DFT results

Task: estimate the N12 result for In3BAl2Sb6 [Pmm2].
Answer: formation energy 0.13 eV/atom

Task: estimate the DFT-r2SCAN result for Zn2Cd2SeTe3 [C2].
Answer: formation energy -0.61 eV/atom